| Formula | System | Method | Remark | Result |
|---|---|---|---|---|
| amorphous InGaZnO_x (In/Ga/Zn molar ratio 3/1/1) | O atom (bonded to 4 In; 3.53 Å from the defect) at an O vacancy (charge +2; the missing O was bonded to 4 In; nearest metals In at 2.2 Å, In at 2.5 Å, In at 2.6 Å, In at 2.7 Å and In at 3.1 Å) | r2SCAN | such values missed their lab check; a learned potential made the glass; the sign means little, as η is near 1 | nuclear quadrupole coupling constant C_Q of ¹⁷O 3.41 MHz; quadrupolar asymmetry 0.90 |
| amorphous Ga-Zn-O with Ga:Zn = 1:2 | O atom (bonded to 4 Zn; 3.07 Å from the defect) at interstitial H (charge +1; as a hydroxyl; nearest metals Ga at 2.4 Å, Zn at 2.5 Å, Zn at 2.5 Å, Zn at 2.7 Å and Zn at 2.7 Å) | r2SCAN | such values missed their lab check; a learned potential made the glass; includes a lasting rearrangement of the glass | nuclear quadrupole coupling constant C_Q of ¹⁷O 2.27 MHz; quadrupolar asymmetry 0.71 |
| amorphous In-Zn-O with In:Zn = 5:1 | O atom (bonded to 4 In; 2.39 Å from the defect) at an O vacancy with one H 4.1 Å away (charge +1; as H on metal; the missing O was bonded to 4 In; the metals nearest to the vacant site are In at 2.2 Å, In at 2.3 Å, In at 2.5 Å, In at 2.7 Å and Zn at 2.9 Å) | r2SCAN | such values missed their lab check; a learned potential made the glass | nuclear quadrupole coupling constant C_Q of ¹⁷O 2.43 MHz; quadrupolar asymmetry 0.41 |
| amorphous In-Ga-Zn oxide (In:Ga:Zn = 3:2:1) | O atom (bonded to 4 In at 2.10 to 2.64 Å), defect-free, quenched sample 8 | LAK on r2SCAN geometries | such values missed their lab check; a learned potential made the glass | nuclear quadrupole coupling constant C_Q of ¹⁷O 2.73 MHz |